{"formula": "PbSnO3", "sg": "Amm2, #38", "xc": "LDA", "remark": "without LO-TO splitting", "highest optical phonon frequency at Γ [1/cm]": 649}
{"formula": "Pb4As", "sg": "I4/mmm", "xc": "LDA", "electronic density of states near the Fermi level (within about 0.2 eV) [states/eV per atom]": 0.488}
{"formula": "ordered Sn0.5Si0.5O2", "sg": "F-43m, #216", "xc": "RPBE", "electron effective mass [mₑ]": 0.48}
{"formula": "cubic antiperovskite Ba3NAs", "case": "+1% [111] uniaxial strain", "xc": "PBEsol", "lowest zone-center optical phonon frequency (negative if imaginary) [1/cm]": -227.6}